ZnSb2O6 (P42/mnm), temperature: 300 by Boltzmann equation in PET-MAD, on a structure that the potential relaxed and DFT didn't => proportion of lattice thermal conductivity due to interband phonon tunnelling at 300 K (Boltzmann transport, machine-learned interatomic potential) 2.10 %, proportion of heat-carrying phonon scattering due to 4-phonon interactions at 300 K (Peierls-Boltzmann equation, machine-learning force field) 6.9 %, MFP below which phonons contribute 50% of κ_lat at 300 K (ML potential, BTE) 52.7 nm, aa component of the lattice thermal conductivity tensor at 300 K (phonon Boltzmann equation, ML interatomic potential) 17.95 W/(m K), lattice thermal conductivity κ_b at 300 K from BTE calculations with an ML potential 17.95 W/(m K), c-axis phonon thermal conductivity κ_ph at T = 300 K (Boltzmann transport equation, MLFF) 17.60 W/(m K)
NiAl2GeO6 (No. 146), temperature: 300 by Boltzmann equation in PET-OMat, on a structure that the potential relaxed and DFT didn't => proportion of lattice thermal conductivity due to interband phonon tunnelling at 300 K (Boltzmann transport, machine-learned interatomic potential) 2.95 %, MFP below which phonons contribute 50% of κ_lat at 300 K (ML potential, BTE) 54.3 nm, aa component of the lattice thermal conductivity tensor at 300 K (phonon Boltzmann equation, ML interatomic potential) 13.65 W/(m K), lattice thermal conductivity κ_b at 300 K from BTE calculations with an ML potential 13.65 W/(m K), c-axis phonon thermal conductivity κ_ph at T = 300 K (Boltzmann transport equation, MLFF) 13.85 W/(m K)
NaAlGe2O6 (P-31m), temperature: 300 by Boltzmann equation in PET-MAD, on a structure that the potential relaxed and DFT didn't => proportion of lattice thermal conductivity due to interband phonon tunnelling at 300 K (Boltzmann transport, machine-learned interatomic potential) 5.12 %, proportion of heat-carrying phonon scattering due to 4-phonon interactions at 300 K (Peierls-Boltzmann equation, machine-learning force field) 7.6 %, MFP below which phonons contribute 50% of κ_lat at 300 K (ML potential, BTE) 11.3 nm, aa component of the lattice thermal conductivity tensor at 300 K (phonon Boltzmann equation, ML interatomic potential) 9.40 W/(m K), lattice thermal conductivity κ_b at 300 K from BTE calculations with an ML potential 9.40 W/(m K), c-axis phonon thermal conductivity κ_ph at T = 300 K (Boltzmann transport equation, MLFF) 1.73 W/(m K)
BaGa(BO3)F2 (No. 176), temperature: 300 by Boltzmann equation in PET-MAD, on a structure that the potential relaxed and DFT didn't => proportion of lattice thermal conductivity due to interband phonon tunnelling at 300 K (Boltzmann transport, machine-learned interatomic potential) 8.00 %, proportion of heat-carrying phonon scattering due to 4-phonon interactions at 300 K (Peierls-Boltzmann equation, machine-learning force field) 10.0 %, MFP below which phonons contribute 50% of κ_lat at 300 K (ML potential, BTE) 17.3 nm, aa component of the lattice thermal conductivity tensor at 300 K (phonon Boltzmann equation, ML interatomic potential) 2.42 W/(m K), lattice thermal conductivity κ_b at 300 K from BTE calculations with an ML potential 2.42 W/(m K), c-axis phonon thermal conductivity κ_ph at T = 300 K (Boltzmann transport equation, MLFF) 2.53 W/(m K)
GaN (F-43m), temperature: 300, grain: 20 by Boltzmann equation in PET-MAD, on a structure that the potential relaxed and DFT didn't => proportion of lattice thermal conductivity due to interband phonon tunnelling at 300 K (Boltzmann transport, machine-learned interatomic potential) 1.00 %, proportion of heat-carrying phonon scattering due to 4-phonon interactions at 300 K (Peierls-Boltzmann equation, machine-learning force field) 6.9 %, MFP below which phonons contribute 50% of κ_lat at 300 K (ML potential, BTE) 264.4 nm, aa component of the lattice thermal conductivity tensor at 300 K (phonon Boltzmann equation, ML interatomic potential) 219.97 W/(m K), lattice thermal conductivity κ_b at 300 K from BTE calculations with an ML potential 219.97 W/(m K), c-axis phonon thermal conductivity κ_ph at T = 300 K (Boltzmann transport equation, MLFF) 219.97 W/(m K) [observed: GaN (P63mc): thermal conductivity 2 W/(cm K) (single crystal, 1e+18 carriers per cm³, in the basal plane, 298 K, n-type, laser flash), thermal conductivity 2 W/(cm K) (single crystal, 1e+18 carriers per cm³, along c, 298 K, n-type, laser flash)]
barium lutetium platinum oxide BaLu2PtO5 (No. 127), temperature: 300 by Boltzmann equation in PET-MAD, on a structure that the potential relaxed and DFT didn't => proportion of lattice thermal conductivity due to interband phonon tunnelling at 300 K (Boltzmann transport, machine-learned interatomic potential) 20.00 %, proportion of heat-carrying phonon scattering due to 4-phonon interactions at 300 K (Peierls-Boltzmann equation, machine-learning force field) 10.0 %, MFP below which phonons contribute 50% of κ_lat at 300 K (ML potential, BTE) 5.0 nm, aa component of the lattice thermal conductivity tensor at 300 K (phonon Boltzmann equation, ML interatomic potential) 2.17 W/(m K), lattice thermal conductivity κ_b at 300 K from BTE calculations with an ML potential 2.17 W/(m K), c-axis phonon thermal conductivity κ_ph at T = 300 K (Boltzmann transport equation, MLFF) 3.26 W/(m K)
Mg8Ni3O12 (P3112), temperature: 300 by Boltzmann equation in PET-OMat, on a structure that the potential relaxed and DFT didn't => proportion of lattice thermal conductivity due to interband phonon tunnelling at 300 K (Boltzmann transport, machine-learned interatomic potential) 23.64 %, proportion of heat-carrying phonon scattering due to 4-phonon interactions at 300 K (Peierls-Boltzmann equation, machine-learning force field) 6.3 %, MFP below which phonons contribute 50% of κ_lat at 300 K (ML potential, BTE) 16.0 nm, aa component of the lattice thermal conductivity tensor at 300 K (phonon Boltzmann equation, ML interatomic potential) 5.94 W/(m K), lattice thermal conductivity κ_b at 300 K from BTE calculations with an ML potential 5.94 W/(m K), c-axis phonon thermal conductivity κ_ph at T = 300 K (Boltzmann transport equation, MLFF) 3.28 W/(m K)
NaCu3Ge2O6 (No. 12), temperature: 300 by Boltzmann equation in PET-MAD, on a structure that the potential relaxed and DFT didn't => proportion of lattice thermal conductivity due to interband phonon tunnelling at 300 K (Boltzmann transport, machine-learned interatomic potential) 2.00 %, proportion of heat-carrying phonon scattering due to 4-phonon interactions at 300 K (Peierls-Boltzmann equation, machine-learning force field) 10.0 %, MFP below which phonons contribute 50% of κ_lat at 300 K (ML potential, BTE) 70.1 nm, aa component of the lattice thermal conductivity tensor at 300 K (phonon Boltzmann equation, ML interatomic potential) 11.44 W/(m K), lattice thermal conductivity κ_b at 300 K from BTE calculations with an ML potential 12.85 W/(m K), c-axis phonon thermal conductivity κ_ph at T = 300 K (Boltzmann transport equation, MLFF) 22.68 W/(m K)